When the (011) surface of Hf3ZnN in Cmcm is calculated with r2SCAN+rVV10, the surface energy is 2.4 J/m².
When the (112) surface of tetragonal Fe3B in I-4 is calculated with DFT-r2SCAN, the surface energy is 2.6 J/m².